First-principles data

With HSE06 on r²SCAN+rVV10 geometries, we obtain for aluminum substituted for hafnium at the head-to-tail 90° domain wall on the (011) plane of HfO2 (space group Pca2_1) (domains related by the b/c axis swap (a,c,b), defect charge -1, position (0.5, 0.5, 0) in the non-polar parent unit cell, 74 Å² of wall per defect, wall motion without O leaving its cation tetrahedron) (remark: not checked against measurements; the periodic cell distorts the wall's potential step; the wall slides freely from some places; only estimated from the clean wall's barrier; uncorrected for its images' field, which can attract the wall) a ΔE_barrier for the DW to pass the defect, overall, easier direction of 0.291 eV and an overall energy barrier for the domain wall to pass the defect, harder direction of 0.333 eV.

Calculations on Al_Hf–V_O pair at the 180° (010) DW in polar o-phase Hf0.5Zr0.5O2 (Pca2_1) (tetragonal motif retained, polar layers lined up, [001] layered cation order, net defect charge +1 e, frac. coords (0, 0, 0) and (0.25, -0.25, -0.25) in the nonpolar parent, O site (CN 3), 53 Å² of DW per defect, DW migration via O displacement within its own cation tetrahedron) with HSE06 on r²SCAN+rVV10 geometries (remark: not checked against measurements; the wall slides freely from some places; uncorrected for its images' field, which can attract the wall) yield a ΔE_barrier for the DW to pass the defect, overall, easier direction of 0.496 eV and an overall energy barrier for the domain wall to pass the defect, harder direction of 0.592 eV.

With r²SCAN on r²SCAN+rVV10 geometries, we obtain for substitutional Y_Hf defect at the (110) 180° domain wall of Pca2_1 HfO2 (with the tetragonal pattern reversed and the polar layers in register, charge -1, defect at (0, 0, 0) of the non-polar parent's cell, one defect per 73 Å² of wall, wall moving with oxygen crossing the cation plane) (remark: not checked against measurements; depends on the cell's width; uncorrected for its images' field, which can attract the wall) a ΔE_barrier for the DW to pass the defect, overall, easier direction of 0.357 eV and an overall energy barrier for the domain wall to pass the defect, harder direction of 0.407 eV.

Calculations on V_O point defect at the 180° DW on (100) in o-Hf0.5Zr0.5O2 (Pca2_1) (cations ordered in alternating (001) layers, wall conserving the tetragonal pattern and polar-layer registry, q = +2 defect on a 3-coordinate O site, (0.25, 0.75, 0.25) in the paraelectric parent cell, one per 51 Å² of wall, switching path with O inside its cation tetrahedron throughout) with HSE06 on r²SCAN+rVV10 geometries (remark: not checked against measurements; the defect changes its form as the wall passes; a layer can be half reversed, so the wall's places are only nominal; the periodic cell distorts the wall's potential step; the wall slides freely from some places; the fixed cell favours places midway through a step; depends on the cell's width; a well on the path isn't counted; uncorrected for its images' field, which can attract the wall) yield a ΔE_barrier for the DW to pass the defect, overall, easier direction of 0.955 eV and an overall energy barrier for the domain wall to pass the defect, harder direction of 1.004 eV.